Simulation summary

[r2SCAN meta-GGA] Ti impurity at the Sigma 11 (113) symmetric tilt boundary about [1-10] in fcc Ir, segregation site: most open Ir, boundary area per solute atom = 0.86 nm² (remark: this method missed its lab check): energy of the segregated solute minus that of the solute on a substitutional site in bulk Ir = 0.03 eV
[r2SCAN meta-GGA] Co at the Ir(111)/α-quartz SiO2(0001) coincidence interface with O-terminated SiO2, solute coverage 1 atom per 0.83 nm², 13:4 coincidence cell, 13.9° rotation, SiO2 strained -0.4% and -0.4% (remark: not checked against measurements; an idealized interface, with no sites tried inside the SiO2; the partner has distorted): segregation energy at the most stable site, relative to a substitutional site in bulk Ir (negative = favorable segregation) = -0.85 eV